{"formula": "Pt(111) + 8.4 F nm⁻² (terrace)", "case": "etch step *PtF4 + *F → PtF5(g) (the Pt is an adatom, and takes F from the terrace), 1.07 nm² slab cell", "xc": "r2SCAN+rVV10", "remark": "its electronic state is in doubt", "transition-state Bader charge of the reacting F atom [e]": -0.53}